First-principles data

Within r²SCAN, CuFeSr2As2F2 (Pccm, no. 49) is found to have a calculated density of 5.48 g/cm3 and an atomization energy per atom of 4.49 eV/atom.

CrInLa2O6 (P2_1/c, no. 14) was studied in PBE, where its calculated density equals 6.78 g/cm3, its E_hull (compound itself excluded from the hull) equals 35 meV per atom and its atomization energy per atom equals 5.97 eV/atom.

Li2BaO2 (Pnma) was studied in r²SCAN, where its calculated density equals 4.86 g/cm3, its E_hull (compound itself excluded from the hull) equals 83 meV per atom and its atomization energy per atom equals 4.39 eV/atom.

Within r²SCAN, Fe4BP (I422, no. 97) is found to have a calculated density of 7.21 g/cm3, an E_hull (compound itself excluded from the hull) of 122 meV per atom, an atomization energy per atom of 4.87 eV/atom and a D(EF) of 0.64 per eV per atom.

LiGaSe2 (Pmc21) was studied in rev-vdW-DF2, where its calculated density equals 4.15 g/cm3 and its E_hull (compound itself excluded from the hull) equals 13 meV per atom. Experimentally, LiGaSe2 (Pna21) has a density of 4.24 g/cm³ (single crystal, calculated from X-ray cell).

Within PBE, YIrSi (P63/mmc) is found to have a calculated density of 8.63 g/cm3, an E_hull (compound itself excluded from the hull) of 97 meV per atom, an atomization energy per atom of 6.33 eV/atom and a D(EF) of 0.87 per eV per atom.

TcBaO3 (Pm-3m, no. 221) was studied in r²SCAN, where its calculated density equals 7.14 g/cm3, its E_hull (compound itself excluded from the hull) equals -70 meV per atom and its atomization energy per atom equals 5.78 eV/atom.

Within r²SCAN+rVV10, Mg2CaSb2 (P-3m1, no. 164) is found to have a calculated density of 3.92 g/cm3, an E_hull (compound itself excluded from the hull) of -102 meV per atom and an atomization energy per atom of 3.17 eV/atom. In experiments on it, the density is 3.95 g/cm³ (Al2CaSi2 type, direct density measurement).

Li2N3Cl (P-4m2, no. 115) was studied in PBE, where its calculated density equals 1.51 g/cm3 and its atomization energy per atom equals 4.10 eV/atom.

Within r²SCAN, BaSi(BO3)2 (R-3c) is found to have a calculated density of 4.27 g/cm3, an E_hull (compound itself excluded from the hull) of 99 meV per atom and an atomization energy per atom of 6.49 eV/atom.

Al5CoZr (P4/mmm, no. 123) was studied in r²SCAN, where its calculated density equals 4.24 g/cm3, its atomization energy per atom equals 4.55 eV/atom and its D(EF) equals 0.285 per eV per atom.

Within r²SCAN, Na3Au2O4F (C2/m) is found to have a calculated density of 6.97 g/cm3, an E_hull (compound itself excluded from the hull) of 21 meV per atom and an atomization energy per atom of 3.53 eV/atom.